* SrRh3Sn2 (P6mm), on the lattice of CaRh3Sn2: DFT-PBEsol product of resistivity and electron mean free path along the c direction 6.896 10⁻¹⁶ Ω m²
* LiAgPb2Br6 (#146), lattice fixed to that of LiAgPb2Cl6: PBE0-1/3 calculated energy gap 5.13 eV
* Ba2ZnSbO6 (Fm-3m), on the lattice of Ba2MgSbO6: DFT-PBEsol (remark: doubtful) electron-phonon interaction constant lambda 0.400, electronic mean free path at T = 300 K 1.916 nm
* Zr2TiCu (#123): SOGGA (remark: without LO-TO splitting) highest optical phonon frequency at Γ 243 1/cm
* ZrZn5 (#65): r²SCAN-L atomic volume 15.8 Å3/atom
* PtSeTe (#164), -2.25% [1-100] uniaxial strain, lateral dimensions fixed: r²SCAN+D3(BJ) mean density of states in a window of roughly ±0.2 eV centred on EF 0.356 states/eV per atom, energy relative to the unstrained structure 6.414 meV atom⁻¹, uniaxial stress (tension positive) -4.154 GPa
* SrSn5 (#191): DFT (r2SCAN) atomic volume 28.7 Å3/atom
* Y2CuAl3 (P3m1): rev-vdW-DF2 enthalpy of formation -0.49 eV per atom
* VPd2Au (#123), +0.75% uniaxial strain parallel to [100]: hybrid DFT (HSE06) calculated energy gap 0.00 eV
* V2Co3 (I4/mmm): AM05 net spin moment 0.37 μ_B/atom
* K2AlGaS4 (C2): DFT-PBEsol incompressibility 18 GPa
* Ir6Zn3ZrAl2 (#71), biaxial ε∥ = -1.5%, (100) plane: PET-OMat-S (machine-learned potential) atomic volume 14.3 Å3/atom
* 2H beta-CuCNS, under +3.6% shear between [0001] and [1-100]: DFT (r2SCAN) static k value 5.3
* KLaPo2 (#194): vdW-DF-C09 C33 40.56 GPa, C44 17.16 GPa, ν (Hill average) 0.264, polycrystalline longitudinal elastic wave velocity vl 2.729 km/s, aggregate shear-wave velocity VS 1.546 km/s, θD from elastic constants 149.8 K
* InScMo2O8 (#164): SCAN calculated lowest direct bandgap 3.062 eV
* Rh2Al3 (I4/mmm): hybrid DFT (HSE06) mean density of states in a window of roughly ±0.4 eV centred on EF 0.390 states/eV per atom, largest normal-mode wavenumber at the simulation cell's Brillouin-zone center 389.2 1/cm
* BaMg2O3 (#71), at 8 GPa: DFT (r2SCAN) unit-cell parameter a 3.526 Å, lattice parameter b 4.092 Å, unit cell dimension c 10.32 Å, density ρ 5.216 g/cm^3, mean distance to the closest neighbouring atom 2.106 Å, distance from magnesium to the closest atom in its first coordination shell 1.974 Å
* 1T-MnSe2 (P-3m1): r²SCAN+rVV10 unit-cell parameter a 3.574 Å, unit cell dimension c 5.661 Å, density ρ 5.645 g/cm^3, mean distance to the closest neighbouring atom 2.485 Å, mean Mn–neighbor distance (6 nearest neighbors) 2.485 Å
* Ba2C (#129): vdW-DF2 atomic volume 49.9 Å3/atom
* Y2ZrInO (#123): DFT (r2SCAN) atomic volume 20.6 Å3/atom
* NbSnS2Se2 (#164): rVV10 (remark: without LO-TO splitting) highest optical phonon frequency at Γ 336 1/cm
* Sc2RuNi (#225): SOGGA11 θD from elastic constants 382.1 K
* Rb2LiMoF6 (Fm-3m): r²SCAN+D3(BJ) enthalpy of formation -2.98 eV per atom
* Cu3N (#221): hybrid DFT (HSE06) unit-cell parameter a 3.818 Å, density ρ 6.105 g/cm^3, mean distance to the closest neighbouring atom 1.909 Å, distance from nitrogen to the closest atom in its first coordination shell 1.909 Å, longest N–X distance (X = first-shell neighbor) 1.909 Å [lab value: a = 3.819 Å (anti-ReO3 type, 300 K), density = 5.84 g/cm³ (298 K)]
* RuSn2 (I4/mcm), -2% biaxial strain in the (110) plane: DFT-PBEsol lowest optical-branch frequency at the BZ center (negative for an imaginary mode) 39.00 1/cm
* TiIrRhCd (#216): DFT-PBEsol incompressibility 214 GPa
* In2B2As3Sb (Cm): hybrid DFT (HSE06) mean density of states in a window of roughly ±0.4 eV centred on EF 0.088 states/eV per atom
* TiW (Amm2): DFT (r2SCAN) calculated energy gap 0.00 eV
* CdHgSeTe (#160), biaxial ε∥ = +3%, (0001) plane: DFT-PBEsol atomic volume 32.5 Å3/atom
* K3BrCl2F6 (#12): HISS calculated energy gap 5.88 eV
* ScTaN2O (Pmc21): DFT (r2SCAN) lowest optical-branch frequency at the BZ center (negative for an imaginary mode) 101.5 1/cm, mean electronic dielectric constant ε∞ 7.888, directionally averaged long-wavelength refractive index 2.808
* CdZn2Te3 (#156): DFT-PBEsol calculated energy gap 0.82 eV